First-principles data

BiGa2S4 (P4/nnc)
functional: r²SCAN
formation energy: -0.72 eV per atom